{"compound": "C49 titanium disilicide", "system": "Ge-on-Si substitution (Ge_Si) (12-fold site), x_Ge = 5%", "method": "DFT-PBE", "mean density of states in a window of roughly ±0.4 eV centred on E_F [states/eV per atom]": 0.285}
{"compound": "Mo", "space_group": "Im-3m", "system": "neutral H interstitial, 32-atom cell", "method": "r2SCAN+SOC", "mean density of states in a window of roughly ±0.4 eV centred on E_F [states/eV per atom]": 0.607}
{"compound": "WNb3S7Se", "space_group": "P3m1", "system": "neutral S vacancy (site 6 of 7), 36-atom cell", "method": "GFN1-xTB (tight binding)", "mean density of states in a window of roughly ±0.4 eV centred on E_F [states/eV per atom]": 0.796}
{"compound": "germanium-IV", "method": "DFT-PBE", "mean density of states in a window of roughly ±0.4 eV centred on E_F [states/eV per atom]": 0.207}
{"compound": "Ta2Nb3N5", "space_group": "P-6m2", "system": "neutral Nb vacancy (site 1 of 2), 40-atom cell", "method": "DFT-PBE", "mean density of states in a window of roughly ±0.4 eV centred on E_F [states/eV per atom]": 0.229}
{"compound": "hexagonal WMoO2S2", "space_group": "P-6m2", "system": "neutral W-site vacancy (V_W), calculated in a cell of 24 atoms", "method": "optB86b-vdW", "mean density of states in a window of roughly ±0.4 eV centred on E_F [states/eV per atom]": 0.342}
{"compound": "cubic intermetallic W3Au", "space_group": "Fm-3m", "method": "AM05", "mean density of states in a window of roughly ±0.4 eV centred on E_F [states/eV per atom]": 0.998}
{"compound": "alpha-tin", "space_group": "Fd-3m", "system": "neutral interstitial Cu atom (Cu_i), calculated in a cell of 32 atoms", "method": "PBE+D3(BJ)", "mean density of states in a window of roughly ±0.4 eV centred on E_F [states/eV per atom]": 0.149}